rhombohedral Cs$_2$HgMoCl$_6$ (R$\bar{3}$m)
functional: r2SCAN+U+rVV10
average net Bader charge per Cs atom: 0.89 e
average net Bader charge per Hg atom: 0.56 e
average net Bader charge per Mo atom: 1.70 e
average net Bader charge per Cl atom: -0.67 e

cubic TiTcCoGe (F$\bar{4}$3m)
functional: DFT-r2SCAN
average net Bader charge per Ti atom: 1.35 e
average net Bader charge per Tc atom: -0.71 e
average net Bader charge per Co atom: -0.46 e
average net Bader charge per Ge atom: -0.18 e

tetragonal Ca$_2$Cu$_3$ZnGe$_4$ (P$\bar{4}$m2)
functional: DFT-r2SCAN
average net Bader charge per Ca atom: 1.41 e
average net Bader charge per Cu atom: -0.29 e
average net Bader charge per Zn atom: 0.12 e
average net Bader charge per Ge atom: -0.52 e

tetragonal Zr$_2$FePd$_9$ (P4/mmm)
functional: DFT-r2SCAN
average net Bader charge per Zr atom: 1.81 e
average net Bader charge per Fe atom: 0.83 e
average net Bader charge per Pd atom: -0.49 e

tetragonal TaV$_2$Mn$_3$ (P4/mmm)
functional: DFT-r2SCAN
average net Bader charge per Ta atom: 0.31 e
average net Bader charge per V atom: 0.58 e
average net Bader charge per Mn atom: -0.49 e

tetragonal La$_2$TiIr$_3$P$_4$ (P$\bar{4}$m2)
functional: DFT-r2SCAN
average net Bader charge per La atom: 1.58 e
average net Bader charge per Ti atom: 1.39 e
average net Bader charge per Ir atom: -0.77 e
average net Bader charge per P atom: -0.56 e

tetragonal Ba$_2$SrGe$_2$ (P4/mbm)
functional: DFT-r2SCAN
average net Bader charge per Ba atom: 1.08 e
average net Bader charge per Sr atom: 1.04 e
average net Bader charge per Ge atom: -1.51 e

TiRhPtGa (I-4m2)
functional: DFT-r2SCAN
average net Bader charge per Ti atom: 1.54 e
average net Bader charge per Rh atom: -0.73 e
average net Bader charge per Pt atom: -1.22 e
average net Bader charge per Ga atom: 0.41 e

tetragonal Mn$_3$Ni$_{12}$Zn (P4/mmm)
functional: DFT-r2SCAN
average net Bader charge per Mn atom: 0.68 e
average net Bader charge per Ni atom: -0.20 e
average net Bader charge per Zn atom: 0.31 e

Na3PaGe2Te6 (C2/m)
functional: r2SCAN+rVV10
average net Bader charge per Na atom: 0.85 e
average net Bader charge per Pa atom: 1.90 e
average net Bader charge per Ge atom: 0.54 e
average net Bader charge per Te atom: -0.92 e

monoclinic PdGeTeS$_2$ (C2/m)
functional: r2SCAN+rVV10
average net Bader charge per Pd atom: 0.10 e
average net Bader charge per Ge atom: 1.12 e
average net Bader charge per Te atom: 0.13 e
average net Bader charge per S atom: -0.68 e

orthorhombic BaSrMgSbAs (Cmc2$_1$)
functional: r2SCAN+rVV10
average net Bader charge per Ba atom: 1.25 e
average net Bader charge per Sr atom: 1.43 e
average net Bader charge per Mg atom: 1.52 e
average net Bader charge per Sb atom: -2.13 e
average net Bader charge per As atom: -2.06 e

C16H12O3 (P21)
functional: r2SCAN+rVV10
average net Bader charge per C atom: 0.17 e
average net Bader charge per H atom: 0.07 e
average net Bader charge per O atom: -1.15 e

hexagonal Y$_3$NiRh$_2$In$_3$ (P$\bar{6}$2m)
functional: DFT-r2SCAN
average net Bader charge per Y atom: 1.65 e
average net Bader charge per Ni atom: -0.91 e
average net Bader charge per Rh atom: -1.65 e
average net Bader charge per In atom: -0.25 e

thortveitite-type In$_2$Ge$_2$O$_7$ (C2/m)
functional: DFT-r2SCAN
average net Bader charge per In atom: 2.05 e
average net Bader charge per Ge atom: 2.54 e
average net Bader charge per O atom: -1.31 e

orthorhombic Sc$_6$Si$_5$ (Ibam)
functional: DFT-r2SCAN
average net Bader charge per Sc atom: 1.49 e
average net Bader charge per Si atom: -1.78 e